formula & space group & system & method & remark & result \\
\hline
Sr$_3$CuAg$_2$As$_3$ & R32, #155 & -2% biaxial strain in the (10-10) plane & DFT-PBEsol & - & DOS near E$_F$ (about ±0.2 eV) 0.190 states/eV per atom; strain energy per atom 7.013 meV/atom; average in-plane stress (tensile positive) -2.487 GPa \\
Zr$_3$S$_3$Se$_2$Te & Cm, #8 & -0.75% biaxial strain in the (001) plane & DFT (LDA) & - & DOS near E$_F$ (about ±0.2 eV) 0.135 states/eV per atom \\
PdPtNi$_2$Ge$_2$ & P4mm, #99 & - & DFT-r2SCAN & - & DOS near E$_F$ (about ±0.2 eV) 0.184 states/eV per atom; orientationally averaged unscreened plasma frequency 3.444 eV; ab-plane unscreened plasma frequency 3.618 eV; free-carrier plasma energy in the c direction 3.067 eV; mean ρ$_0$ × λ over crystal directions 26.65 10⁻¹⁶ Ω m²; basal-plane ρλ 23.74 10⁻¹⁶ Ω m² \\
MnP-type nickel germanide & - & -1% uniaxial strain along [001] & DFT (LDA) & - & DOS near E$_F$ (about ±0.2 eV) 0.281 states/eV per atom; strain energy per atom 0.532 meV/atom; axial stress under uniaxial loading (tensile positive) -1.337 GPa \\
V$_4$MoC$_4$ & I4/m, #87 & - & DFT-PBEsol & - & DOS near E$_F$ (about ±0.2 eV) 0.474 states/eV per atom \\
LaSc$_2$N & R$\bar{3}$m, #166 & - & DFT-HSE06 & - & DOS near E$_F$ (about ±0.2 eV) 0.929 states/eV per atom; average Fermi velocity 3.425 10⁵ m/s; Voigt–Reuss–Hill shear modulus 23.52 GPa; modulus of elasticity (Hill average) 63.12 GPa; C$_{11}$ 154.3 GPa; C$_{12}$ 49.94 GPa \\
VRh & P2/m, #10 & - & DFT-HSE06 & - & DOS near E$_F$ (about ±0.2 eV) 0.435 states/eV per atom; Voigt–Reuss–Hill shear modulus 103.8 GPa; modulus of elasticity (Hill average) 274.9 GPa; Voigt-Reuss-Hill Poisson ratio ν$_{VRH}$ 0.325; polycrystalline P-wave velocity 6.432 km s⁻¹; shear sound speed (polycrystalline) 3.276 km s⁻¹ \\
TaIr & Pnma, #62 & - & WC & - & DOS near E$_F$ (about ±0.2 eV) 0.469 states/eV per atom \\
Ba$_2$CuZnSn$_2$ & P$\bar{6}$m2, #187 & - & DFT (LDA) & - & DOS near E$_F$ (about ±0.2 eV) 0.545 states/eV per atom \\
Ir$_2$In$_2$B & Immm, #71 & at 4.5 GPa & DFT-r2SCAN & - & DOS near E$_F$ (about ±0.2 eV) 0.298 states/eV per atom \\
ZrAgGa$_2$ & P4/mmm, #123 & at 6 GPa & DFT-PBEsol & - & DOS near E$_F$ (about ±0.2 eV) 0.341 states/eV per atom; average Fermi velocity 6.423 10⁵ m/s \\
VAg & Pmma & - & vdW-DF3-opt2 & - & DOS near E$_F$ (about ±0.2 eV) 0.963 states/eV per atom; average Fermi velocity 2.976 10⁵ m/s \\
BaLaZn$_2$Si$_2$ & P$\bar{3}$m1, #164 & +2% biaxial strain in the (0001) plane & sX-LDA & - & DOS near E$_F$ (about ±0.2 eV) 0.568 states/eV per atom \\
Cu$_5$Ge & R32, #155 & - & DFT-r2SCAN & - & DOS near E$_F$ (about ±0.2 eV) 0.273 states/eV per atom; orientationally averaged unscreened plasma frequency 6.306 eV; ab-plane unscreened plasma frequency 6.285 eV; free-carrier plasma energy in the c direction 6.348 eV; mean ρ$_0$ × λ over crystal directions 10.59 10⁻¹⁶ Ω m²; basal-plane ρλ 10.07 10⁻¹⁶ Ω m² \\
TaNbCN & R3m, #160 & - & r2SCAN-L & - & DOS near E$_F$ (about ±0.2 eV) 0.287 states/eV per atom; average Fermi velocity 7.608 10⁵ m/s \\
Zr$_4$Sn$_2$CN & P$\bar{3}$m1, #164 & - & DFT (LDA) & - & DOS near E$_F$ (about ±0.2 eV) 0.366 states/eV per atom \\
Ti$_3$RuAl$_2$N$_2$ & P3m1, #156 & - & DFT-r2SCAN & - & DOS near E$_F$ (about ±0.2 eV) 0.592 states/eV per atom \\
MgAgAl4 & C2/m & - & mBEEF & - & DOS near E$_F$ (about ±0.2 eV) 0.343 states/eV per atom \\
TaZn$_3$ & P$\bar{6}$m2, #187 & on the lattice of TaAu3 & DFT-r2SCAN & - & DOS near E$_F$ (about ±0.2 eV) 0.513 states/eV per atom; average Fermi velocity 5.175 10⁵ m/s; orientationally averaged unscreened plasma frequency 5.002 eV; ab-plane unscreened plasma frequency 5.622 eV; free-carrier plasma energy in the c direction 3.442 eV; mean ρ$_0$ × λ over crystal directions 12.54 10⁻¹⁶ Ω m² \\
TaPt & Cmcm & - & HISS & - & DOS near E$_F$ (about ±0.2 eV) 0.522 states/eV per atom; average Fermi velocity 4.509 10⁵ m/s \\
Pd$_2$PtAl & P4/mmm, #123 & - & DFT-PBEsol & - & DOS near E$_F$ (about ±0.2 eV) 0.456 states/eV per atom; average Fermi velocity 6.891 10⁵ m/s; Voigt–Reuss–Hill shear modulus 66.40 GPa; modulus of elasticity (Hill average) 180.1 GPa; C$_{11}$ 296.1 GPa; C$_{12}$ 138.3 GPa \\
TiNiIn$_5$ & P4/mmm, #123 & - & DFT-HSE06 & - & DOS near E$_F$ (about ±0.2 eV) 0.417 states/eV per atom \\
CaIn3Zn & I4mm & - & DFT-PBEsol & - & DOS near E$_F$ (about ±0.2 eV) 0.227 states/eV per atom; orientationally averaged unscreened plasma frequency 4.842 eV; ab-plane unscreened plasma frequency 5.592 eV; free-carrier plasma energy in the c direction 2.789 eV; mean ρ$_0$ × λ over crystal directions 22.03 10⁻¹⁶ Ω m²; basal-plane ρλ 16.98 10⁻¹⁶ Ω m² \\
LaIrNi & Imma, #74 & - & HSEsol & - & DOS near E$_F$ (about ±0.2 eV) 0.446 states/eV per atom \\
Pb2CdSnTe4 & P4mm & -1.6% biaxial strain in the (110) plane & DFT-HSE06 & - & DOS near E$_F$ (about ±0.2 eV) 0.047 states/eV per atom; strain energy per atom 6.423 meV/atom; average in-plane stress (tensile positive) -2.068 GPa \\
YNiHgGe$_2$ & I$\bar{4}$m2, #119 & on the lattice of YNiHgSi2 & HISS & - & DOS near E$_F$ (about ±0.2 eV) 0.166 states/eV per atom \\
Mg$_3$Au$_3$Ge & R$\bar{3}$m, #166 & - & DFT-PBEsol & - & DOS near E$_F$ (about ±0.2 eV) 0.336 states/eV per atom \\
Ta$_5$Al & Cmmm, #65 & - & DFT-PBEsol & - & DOS near E$_F$ (about ±0.2 eV) 0.924 states/eV per atom \\
ScCo3B2 & P6/mmm & - & DFT-r2SCAN & - & DOS near E$_F$ (about ±0.2 eV) 0.526 states/eV per atom; orientationally averaged unscreened plasma frequency 4.413 eV; ab-plane unscreened plasma frequency 2.421 eV; free-carrier plasma energy in the c direction 6.835 eV; mean ρ$_0$ × λ over crystal directions 10.48 10⁻¹⁶ Ω m²; basal-plane ρλ 28.35 10⁻¹⁶ Ω m² \\
Nb$_5$Mo$_3$ & P4/mmm, #123 & - & DFT-PBEsol & - & DOS near E$_F$ (about ±0.2 eV) 0.730 states/eV per atom; Voigt–Reuss–Hill shear modulus 69.32 GPa; modulus of elasticity (Hill average) 187.9 GPa; C$_{11}$ 377.2 GPa; C$_{12}$ 136.0 GPa; C$_{13}$ 142.8 GPa \\
TiV$_2$Mo & Fm$\bar{3}$m, #225 & on the lattice of TiNb2Mo & DFT-PBEsol & - & DOS near E$_F$ (about ±0.2 eV) 1.867 states/eV per atom; average Fermi velocity 3.106 10⁵ m/s; spin polarization near E$_F$ -14.21 %; largest local spin magnetic moment μ$_{spin}$ 0.438 Bohr magnetons \\
Y3Ru2Ni & P4/mmm & - & LAK & doubtful & DOS near E$_F$ (about ±0.2 eV) 0.424 states/eV per atom \\